Formula, Space group, Case, Theory, Remark, Result
3R-tungsten(IV) sulfide, -, "sheet, 1 layer", LDA+SOC, -, electron affinity 4.13 eV
BaTeO4, I41/a, -, PBEsol, -, mean electronic relative permittivity 3.635; long-wavelength refractive index (mean over directions) 1.907; birefringence (extraordinary less ordinary index) 0.009
Ti₃CN₂, "I4/mmm, tetragonal", "(001) surface, 19.1 Å film", PBEsol, -, work function 3.05 eV
Cu2ZnSnS4, I-4, under -0.8% of biaxial strain in the (001) plane, HSE06, -, calculated gap between filled and empty levels 1.344 eV
PbSn3O8, Cmmm, -, r2SCAN+D3(BJ), doubtful: it includes the strain energy of another functional's geometry, energy of formation -1.77 eV per atom
CdZnS₂, "Pm, monoclinic", "neutral Cd vacancy (site 3 of 3), 24-atom cell", PBE, "doubtful: the moment doesn't fit the electron count, so bands are partly filled on this k-mesh", calculated widest gap near the Fermi level 1.400 eV; calculated gap between filled and empty levels 0.000 eV
Pb₃Br₄Cl₂, -, sheet, PBEsol, -, ionization potential 7.25 eV
silicon(IV) oxide, -, "(0001) film, about 7 Å thick, with S for the outermost O", PBE, -, calculated smallest direct gap 2.813 eV